At the GGA-PBEsol level, the (11-20) surface of wurtzite gallium monoarsenide (4.0 Å film) shows an ionization potential (IP) of 5.50 eV. In experiments on GaAs (phase not stated), the ionisation energy is 5.47 eV (photothreshold). At the r²SCAN+SOC level, a bismuth-for-tantalum substitution in TaNbN2 (tantalum niobium nitride) [P-6m2] (1 in 9) (remark: doubtful: it includes the strain energy of another functional's geometry) shows an energy of substitution of 6.99 eV. At the r²SCAN level, a neutral hafnium vacancy defect in HfTiO4 (hafnium titanate) [Pmc2_1] (24-atom cell) shows an average outward displacement of the defect's nearest neighbors of -0.315 Å and a largest displacement magnitude among host-lattice atoms of 2.685 Å. According to r²SCAN, the (100) surface of Fe2GeSi [P2_1] (4.6 Å film) has a density of states within about 0.2 eV of the Fermi energy of 0.600 states/eV per atom, an electron spin polarization in an energy window around EF of -31.18 % and a highest spin moment of any atom of 2.536 μB.